Calculated properties

Cu2O(100) model of the Cu native oxide, with 5.6 bridging OH sites per nm², reaction Mo(C6H6)2 → C12H11Mo* + H* (by C-H scission), in-plane cell area 1.43 nm², pressure of the gas 10 Pa by transition-state theory on rev-vdW-DF2//r²SCAN+rVV10 (remark: this method missed its lab check on sticking probabilities; a by-product's leaving isn't counted; a lower path may exist; a structure isn't fully relaxed; the product can fall back, so it assumes a further step that takes 1 s) => log10 of the net rate per site in s⁻¹, ignoring competing reactions (150 °C) -8.6, log10 of the net rate per site in s⁻¹, ignoring competing reactions (250 °C) -6.9, log10 of the net rate per site in s⁻¹, ignoring competing reactions (350 °C) -6.7, log10 of the net rate per site in s⁻¹, ignoring competing reactions (450 °C) -7.4